Calculated properties

the study of doping limits (r2SCAN, against HSE06's band edges) run on B3 calcium monotelluride finished: p-type doping limit above the VBM = 0.92 eV
r2SCAN run on Ti₃Bi₂ in R3̄m, no. 166 finished: volumetric mass density = 8.65 g/cm³, energy above the convex hull of competing phases = 20 meV atom⁻¹, cohesive energy of the solid = 3.96 eV/atom, total DOS at the Fermi energy = 0.52 per eV per atom
BEEF-vdW, on RPBE's structures run on beta-ZrSi in Cmcm, (111) surface finished: energy of adsorption E_ad of oxygen at the BEEF-vdW level = -1.68 eV
r2SCAN+rVV10 run on Ga₂V₃O₈ in R3̄m, no. 166 finished: E_form = -2.44 eV/atom
band alignment (HSE06, as a correction to r2SCAN) run on cubic LaAlO3 in Pm-3m, (110) surface (remark: about 1.5 eV less on a face of like energy; the crystal distorts in a learned potential) finished: HSE06 valence band offset (hole barrier) from cubic SiC = 0.85 eV, HSE06 limiting barrier height for carriers from cubic SiC at the most stable facet = 0.85 eV
py-sc-fermi, on r2SCAN's energies with HSE06's band edges run on Zn₂Al₂S₅ in P2₁, no. 4, put: acceptor, on: cation, density: 19, kelvin: 700, level: hse06-edges, depth: 2.2 (remark: or less, with a chosen level of 2.2 eV) finished: common logarithm of the number of mobile holes per cubic centimetre at 700 K = 7.5
r2SCAN run on PbPt2O4 in P-1 finished: compression modulus = 105 GPa
LDA run on Ga₂Sb₂Te₅ in P3̄m1, no. 164, (0001) facet finished: vacuum work function = 5.02 eV
HSE06 run on GeSiO4 in I-4 finished: net magnetic moment μ = 0.00 Bohr magnetons per atom
r2SCAN+rVV10 run on Mg2HgSe3 in Cmc21 finished: E_form = -1.03 eV/atom
G0W0 with spin-orbit coupling run on ordered W₀.₇₅Mo₀.₂₅Se₂ in P6̄m2, no. 187 finished: calculated band-gap energy = 1.33 eV
the study of a defect (r2SCAN, against HSE06's band edges, with one trapped carrier's self-interaction removed) run on ordered In₀.₅Al₀.₅N in Pmc2₁, no. 26, Be replacing Al finished: E_form (mid-gap Fermi level, growth conditions favoring the defect) = 1.84 eV
rev-vdW-DF2 run on thallium antimonide in C2/m, no. 12 finished: volumetric mass density = 8.48 g/cm³, energy above the convex hull of competing phases = 31 meV atom⁻¹, total DOS at the Fermi energy = 0.37 per eV per atom
r2SCAN+rVV10 run on ordered AgIn₀.₅Al₀.₅Te₂ in I4̄, no. 82 finished: compression modulus = 47 GPa
r2SCAN run on Bi₂TiO₅ in Cmc2₁, no. 36 finished: ε_∞ (r2SCAN) = 5.09
r2SCAN run on Hf₄Bi₃Te in Pmmn, no. 59 finished: compression modulus = 37 GPa
r2SCAN run on PtAg3 in Pm-3m, (111) surface finished: vacuum work function = 4.68 eV
r2SCAN run on ScNbN2 in P63/mmc, neutral N vacancy finished: total magnetic moment change ΔM upon vacancy formation = 0.85 μB
r2SCAN run on Ni2MnGa in I4/mmm, (114) surface finished: surface energy = 2.00 J/m²
PBEsol run on YTa2N4 in Cmcm finished: atomic volume = 11.5 Å^3/atom
r2SCAN run on Nb₄B₃C₂ in Cmcm, no. 63 finished: compression modulus = 295 GPa
r2SCAN (on a learned potential's structures, which DFT didn't relax again where its forces were small, with any size correction from that potential's own relaxations) run on double perovskite Ca₂MnReO₆ finished: interstitial Cu migration barrier along the lowest-energy path = 0.459 eV
r2SCAN run on Ni5SiB in P4/nbm, (201) surface, no spin finished: surface energy = 2.34 J/m²
r2SCAN run on In₃₁RuO₃₂ in I4mm, no. 107 finished: volumetric mass density = 5.99 g/cm³, energy above the convex hull of competing phases = 69 meV atom⁻¹, cohesive energy of the solid = 4.17 eV/atom